Computed values

## Ba8Mn8O23 in Amm2
r2SCAN+U results
largest atomic magnetic moment: 3.15 μ_B
volume magnetization μ_0M: 0.00 T
min(E_non-FM) − E_FM: -70 meV per magnetic atom

## γ′-Ni3Ga
OFR2 results
largest atomic magnetic moment: 0.32 μ_B
volume magnetization μ_0M: 0.23 T
abs((N_↑ − N_↓)/(N_↑ + N_↓)) at E_F: 61 %
min(E_non-FM) − E_FM: 15 meV per magnetic atom
expt.: Ni3Ga (Pm-3m): saturation moment per atom 0.029 μB (doped with 0.1 at.% Fe; printed per Fe atom, magnetization)